Computed values

r2SCAN run on tetragonal BeSn2Si2O7 in P-42_1m finished: crystal density = 4.55 g/cm^3, E_hull (compound itself excluded from the hull) = 131 meV per atom, cohesive energy Ec = 5.64 eV per atom
r2SCANh run on triclinic Ti8SnSi15O48 in P1 finished: volume per atom = 12 Å³ per atom
r2SCAN run on Lu2YN3 in Immm finished: modulus of elasticity in shear = 145 GPa, elastic modulus (E) = 342 GPa
r2SCAN run on ScW3N6 in C2/m, no spin finished: volume per atom = 12 Å³ per atom
r2SCAN+D4 run on monoclinic CuScHf3Ge4Se12 in P2_1 finished: E_exf = 26.7 meV/Å², exfoliation energy without dispersion correction = 11.9 meV/Å²
r2SCAN run on trigonal CoNiAlSi2 (cobalt nickel aluminum silicide) in P3m1, (01-11) surface plane (remark: on the Si side of (01−11), with the saddle 0.10 eV below the gas) finished: activation barrier Ea for dissociative adsorption of H2(g) calculated with the r2SCAN functional = 0 eV
r2SCAN run on Ag4CrSn3Te8 in R-3m, (11-20) surface finished: WF = 4.8 eV
revTPSS run on tetragonal Mn4CoGeB2 in I4/mcm finished: magnetic moment = 1.3 μ_B/atom
r2SCAN run on monoclinic Y2ThNi2 intermetallic in C2/m, H interstitial finished: binding energy for single-H insertion = 1.07 eV, relaxation volume of one H interstitial = 1.4 Å3, difference in total cell magnetic moment (with minus without one interstitial H atom) = -0.86 μ_B
r2SCAN run on orthorhombic Na2BaCuGaSi3 in Pmn2_1 finished: formation energy = -0.2 eV per atom
r2SCAN run on tetragonal HfSiAs in P4/nmm finished: crystal density = 8.82 g/cm^3, cohesive energy Ec = 5.38 eV per atom, DOS(EF) = 0.302 per eV per atom
r2SCAN run on Ta4MoC5 in I4/m finished: modulus of elasticity in shear = 215 GPa, elastic modulus (E) = 532 GPa